crystal; symmetry; system; method; r2SCAN-BTE phonon thermal conductivity at 150 K, maximised over all directions [W/(m·K)]; κL (avg., isotopically pure, 150 K, r2SCAN-BTE) [W/(m·K)]; four-phonon scattering fraction for heat-carrying modes at 150 K from the Boltzmann transport equation with r2SCAN [%]; cutoff MFP giving half of the total lattice thermal conductivity at 150 K by the BTE with the r2SCAN meta-GGA [nm]; r2SCAN phonon thermal conductivity in the a direction at 150 K from Boltzmann transport theory [W/(m·K)]; lattice thermal conductivity along the b axis at 150 K (BTE, r2SCAN) [W/(m·K)]
In4RaSe7; Pc; temperature: 150; r²SCAN; 0.49; 0.41; 9.9; 10.7; 0.48; 0.32